Computed values

- SrAu2ZnGa (I-4m2): TASK density of states within about 0.2 eV of the Fermi energy 0.391 states/eV per atom
- CaAu3Zn3, thin (0001)-oriented layer, ca. 10 Å thick, in the ordered crystal's own setting, outermost Ca sites occupied by Ba: LDA theoretical VBM–CBM gap 0.00 eV
- AuCu3Sn2Bi2 (P3m1), (11-20) surface, 10.7 Å film: r2SCAN mean nearest-neighbour (NN) spacing 2.615 Å, distance between the top and bottom atomic planes of the slab 8.860 Å, shortest interatomic contact 2.439 Å
- Zr4TiZn (Cmmm): HSE06 theoretical VBM–CBM gap 0.00 eV
- SnGe2Si5 (Pmm2), gallium on the germanium site (site 2 of 2), 1-in-8 replacement: r2SCAN substitution energy E_sub 0.42 eV
- Ba2HoNbO6 (Fm-3m), (110)-oriented surface, d_slab = 11.9 Å: MACE-MPA-0+D3(BJ) (machine-learned potential) surface energy σ 1.57 J m⁻²
- TiIrCoSi (F-43m), indium on the silicon site, 1-in-8 replacement: PBEsol (remark: not the ground state) density of states within about 0.4 eV of the Fermi energy 0.484 states/eV per atom, spin polarization near the Fermi level 9.54 %, total magnetization of the cell 14.98 μB, largest local spin magnetic moment μ_spin 1.412 μB
- Lu2Ru2O7 (Fd-3m), lead on the ruthenium site, 1-in-8 replacement: r2SCAN a 10.12 Å, average of the 6 shortest interatomic distances from the doping site 2.135 Å, relative change in volume per atom 1.919 %
- ZrSn2S2Se4, sheet: PBEsol (remark: doubtful) conduction band minimum below the vacuum level 5.62 eV
- ζ-Fe2N-type CV2, (001)-oriented surface, d_slab = 10.0 Å: r2SCAN theoretical VBM–CBM gap 0.00 eV; vs experimental value: bulk VC0.5 (alloy, orthorhombic, Pbcn): band gap 0 eV (a metal, no gap)
- MoNi2 (P6/mmm), (11-20) surface, 10.1 Å film: GAM (remark: doubtful: it includes the strain energy of another functional's geometry) surface energy σ 2.75 J m⁻²
- hexagonal PtSn, manganese on the platinum site, doped with 12.5% manganese: PBEsol density of states within about 0.4 eV of the Fermi energy 0.433 states/eV per atom, spin polarization near the Fermi level -9.43 %, total magnetization of the cell 2.767 μB, largest local spin magnetic moment μ_spin 2.950 μB
- GdOCl (P4/nmm), sulfur on the chlorine site, 1-in-8 replacement: HSE06 substitution energy E_sub 2.97 eV
- YPd2Sn (P63/mmc), (10-10)-oriented surface, d_slab = 11.8 Å: HSE06 density of states within about 0.2 eV of the Fermi energy 0.372 states/eV per atom
- LaIrSn (P-62m), (10-10) surface, 12.9 Å film: r²SCAN+SOC (remark: doubtful: it includes the strain energy of another functional's geometry) surface energy σ 1.17 J m⁻²
- La3Ta2N6, thin (101)-oriented layer, ~12 Å thick, outermost Ta replaced by V: PBEsol mean nearest-neighbour (NN) spacing 2.093 Å, vertical height h between the lowest and highest atoms 10.93 Å, nearest-neighbour separation between a substitutional atom and the host film 1.741 Å
- SrAgTeF (P4/nmm), bismuth on the tellurium site, 1-in-8 replacement: PBEsol substitution energy E_sub 1.55 eV
- karrooite (MgTi2O5) (Cmcm), Pt substituting for Ti, 1 in 12: PBEsol theoretical largest eigenvalue gap in the neighborhood of the Fermi level 1.985 eV, theoretical HOMO-LUMO gap 1.985 eV; vs experimental value: undoped MgTi2O5 (pseudobrookite, Cmcm): band gap 3.4 eV
- Fe2Co (P-3m1): vdW-DF2 net magnetic moment μ 2.27 Bohr magnetons per atom
- Mg2CdZnSe4 (Cm), (010)-oriented surface, d_slab = 6.3 Å: PBEsol IP 5.97 eV
- anti-bixbyite Zn3N2, copper on the zinc site, 1-in-24 replacement: MACE-MPA-0 (machine-learned potential) substitution energy E_sub 0.72 eV
- YAuAl (Pnma): r²SCAN+rVV10 (remark: doubtful: it includes the strain energy of another functional's geometry) E_form -0.90 eV atom⁻¹
- Zr2N2Te (P63/mmc), (11-20)-oriented surface, d_slab = 7.3 Å: HSE06 theoretical VBM–CBM gap 1.42 eV
- In2Al3P5 (Cm), neutral vacancy on the aluminum sublattice (site 2 of 3), 30 atoms per supercell, pure elements as reference: PBEsol (remark: doubtful) energy of formation 5.00 eV
- AgGa2Al5 (C2/m), zinc on the silver site, 1-in-4 replacement: PBEsol density of states within about 0.4 eV of the Fermi energy 0.352 states/eV per atom
- alpha-SnS (Pnma): r²SCAN+rVV10 me* 0.24 mₑ; vs experimental value: electron mass 0.45 m_e (density-of-states, approximate)
- Sr4HfCoO8 (Cmmm): HSE06 theoretical largest eigenvalue gap in the neighborhood of the Fermi level 2.851 eV, theoretical HOMO-LUMO gap 2.851 eV, largest local spin magnetic moment μ_spin 1.011 μB
- Hf2CoCu3Al2 (P3m1), neutral Al-on-Cu antisite (next to 3 Al, 1 Co, 3 Cu and 4 Hf), 32-atom cell: r2SCAN mean radial shift ⟨Δr⟩ of the defect's first neighbours (negative if inward) 0.047 Å, largest host-atom relaxation distance 0.176 Å
- Hf5S7Se3 (Cm), sheet, 1 layer: HISS IP 6.93 eV
- Hf2IrCo2 (P4/mbm): PBEsol (remark: without LO-TO splitting) highest Γ-point phonon frequency 298 cm⁻¹
- Mg3Y4Ir (P4/mmm), lutetium on the yttrium site (14-fold site), 1-in-16 replacement: r²SCAN+SOC (remark: doubtful: it includes the strain energy of another functional's geometry) substitution energy E_sub 0.11 eV
- TaRuPd2 (P4/mmm), hafnium on the tantalum site, 1-in-8 replacement: r2SCAN density of states within about 0.4 eV of the Fermi energy 0.658 states/eV per atom